Computed values

Compound, Space group, System, Method, Remark, Highest zone-center phonon [cm⁻¹]
CaGa2P2O7, R32, -, HSE06 hybrid DFT, without LO-TO splitting, 1019
ordered Mg0.2Cd0.4Hg0.4Se, I-4m2, -1.2% uniaxial strain along [110], DFT (PBEsol), without LO-TO splitting, 291
Ta3Tl, P4/mmm, -, PET-OMat-S (machine-learned potential), without LO-TO splitting, 180
ordered In0.25Ga0.75P0.5As0.5, P3m1, at 4 GPa, r2SCAN meta-GGA, without LO-TO splitting, 393